Calculated properties

rVV10 gives Cu2Si2S3O3 (Pmm2, #25) (remark: doubtful: the cell and its end members may not have kept one structure) an excess enthalpy over a mechanical mixture of Pmma CuSiO3 and Pmma CuSiS3 of 107.9 meV per atom.